Calculated properties

formula; space group; theory; result
SrPtIrO6; P312; r²SCAN with spin–orbit coupling; "μ_orb of Ir (spins ∥ c) 0.020 μB; μ_orb of O (spins ∥ c) 0.021 μB; orbital moment μ_L of Ir with magnetisation parallel to [1 −1 0] 0.056 μB; orbital moment μ_L of O with magnetisation parallel to [1 −1 0] 0.020 μB"
Ca2MnTe3; Cmcm; r²SCAN with spin–orbit coupling; "Mn orbital moment for magnetization along the a axis 0.039 μB; μ_orb of Mn (spins ∥ c) 0.031 μB"
FeBrCl2; Imma; r²SCAN with spin–orbit coupling; "Fe orbital magnetic moment (spin quantization axis along b) 0.072 μB; Br orbital magnetic moment (spin quantization axis along b) 0.026 μB; Cl orbital magnetic moment (spin quantization axis along b) 0.004 μB; μ_orb of Fe (spins ∥ [1 0 0.03]) 0.059 μB; μ_orb of Br (spins ∥ [1 0 0.03]) 0.025 μB"
Co2NiInN; P4/mmm; r²SCAN with spin–orbit coupling; In orbital moment for magnetization along the a axis -0.002 μB
CrMnRh2; Cmmm; r²SCAN with spin–orbit coupling; "μ_orb of Cr (spins ∥ c) 0.013 μB; μ_orb of Mn (spins ∥ c) 0.021 μB; Cr orbital moment for magnetization along the a axis 0.011 μB; Mn orbital moment for magnetization along the a axis 0.023 μB"
NbNiGe2; P4/nmm; r²SCAN with spin–orbit coupling; "μ_orb of Nb (spins ∥ c) 0.005 μB; Nb orbital moment for magnetization along the a axis 0.000 μB"
CaFeCoSi2; I-4m2; r²SCAN with spin–orbit coupling; "Fe orbital magnetic moment (spin quantization axis along b) 0.064 μB; μ_orb of Fe (spins ∥ [1 0 −0.03]) 0.056 μB; μ_orb of Co (spins ∥ [1 0 −0.03]) 0.004 μB"
Ti6CrRu5; Immm; r²SCAN with spin–orbit coupling; "μ_orb of Cr (spins ∥ c) 0.004 μB; Cr orbital moment for magnetization along the a axis 0.004 μB"
FeNi2Pt; I-4m2; r²SCAN with spin–orbit coupling; "μ_orb of Fe (spins ∥ c) 0.070 μB; μ_orb of Pt (spins ∥ c) 0.098 μB; Fe orbital moment for magnetization along the a axis 0.076 μB; Pt orbital moment for magnetization along the a axis 0.097 μB"
CrCo3; Pmmn; r²SCAN with spin–orbit coupling; "μ_orb of Cr (spins ∥ c) 0.000 μB; Cr orbital moment for magnetization along the a axis -0.004 μB"
La3MnAlSe7; P63; r²SCAN with spin–orbit coupling; "μ_orb of Mn (spins ∥ c) 0.016 μB; Mn orbital moment for magnetization along the a axis 0.017 μB"
V5Cr4Fe; P4/mmm; r²SCAN with spin–orbit coupling; "μ_orb of Fe (spins ∥ c) 0.040 μB; Fe orbital moment for magnetization along the a axis 0.039 μB"
alpha-manganese arsenide; -; r²SCAN with spin–orbit coupling; "μ_orb of Mn (spins ∥ c) 0.013 μB; μ_orb of As (spins ∥ c) 0.007 μB; Mn orbital moment for magnetization along the a axis 0.022 μB; As orbital moment for magnetization along the a axis 0.007 μB"
Na3Cu2IrO6; C2/m; r²SCAN with spin–orbit coupling; "μ_orb of Cu (spins ∥ [1 0.58 0.74]) 0.019 μB; μ_orb of Ir (spins ∥ [1 0.58 0.74]) 0.188 μB; μ_orb of Cu (spins ∥ [−0.69 0.09 1]) 0.079 μB; μ_orb of Ir (spins ∥ [−0.69 0.09 1]) 0.157 μB"
Mo3CrB4; Imm2; r²SCAN with spin–orbit coupling; μ_orb of Cr (spins ∥ [−0.11 1 0]) 0.002 μB
TiCrGe; Pnma; r²SCAN with spin–orbit coupling; "Cr orbital magnetic moment (spin quantization axis along b) -0.013 μB; μ_orb of Cr (spins ∥ c) -0.014 μB"